Computed values

1. GaN in P63mc, recoiling N atom, wurtzite structure, bonded to 4 Ga, 192-atom cell at 0 K, kicked about 3° off [10-10], 59° from pointing at a bonded neighbour, on a line that passes 0.5 Å from the Ga atom 3.7 Å ahead, one trajectory after a recoil of 20.6 eV: r²SCAN molecular dynamics number of gallium vacancies remaining 0.00, number of nitrogen vacancies remaining 1, number of displaced atoms remaining (interstitial, off-site or antisite) 2, number of same-species replacements 0.00, final distance of the primary recoil atom from its original lattice site 4.4 Å